Calculated properties

cleavage of the Ge-H bond of GeH$_{2}$(SiH$_{3}$)-H (a cluster model of SiGe) by OH⁻ with N(CH$_{3}$)$_{4}$⁺ in aqueous solution, 3 additional explicit water molecules, 1 M preassociated etchant, direct pathway without adduct formation | ωB97M-V/C-PCM//B3LYP-D4 (remark: this method missed its lab check; rough, as its top isn't a saddle; ωB97M-V's barriers for Ge and SiGe are far above those from measured etch rates) | Δ‡G at 25 °C (greatest increase from the reactants or any preceding local minimum) 126.3 kJ/mol | log10 of the reaction rate per bond in 1/s from the Eyring equation at 25 °C with the preassociated etchant complex at 1 M -9.3
oxidative reaction of H$_{2}$SO$_{5}$ with the Ge–H bond of GeH(SiH$_{3}$)$_{2}$–H (a molecular model of SiGe) in aqueous medium, 3 additional explicit water molecules, 1 M preassociated etchant, single-step oxidation | r²SCAN-D4/SMD//B3LYP-D4 (remark: this method missed its lab check; B3LYP-D4 and ωB97M-V disagree, so the saddle may be misplaced; ωB97M-V's barriers for Ge and SiGe are far above those from measured etch rates) | Δ‡G at 25 °C (greatest increase from the reactants or any preceding local minimum) 71.0 kJ/mol | log10 of the reaction rate per bond in 1/s from the Eyring equation at 25 °C with the preassociated etchant complex at 1 M 0.4